First-principles data

r²SCAN+rVV10 run on CuInAsO5 (space group Pbam) finished: maximum on-site magnetic moment = 0.69 μ_B, magnetization = 0.00 T, energy of the lowest non-ferromagnetic order relative to the ferromagnetic state = -12.2 meV per magnetic atom
r²SCAN run on Na2OsF7 (space group P1) (remark: the magnetic order is undecided) finished: maximum on-site magnetic moment = 1.41 μ_B, magnetization = 0.00 T, energy of the lowest non-ferromagnetic order relative to the ferromagnetic state = -1 meV per magnetic atom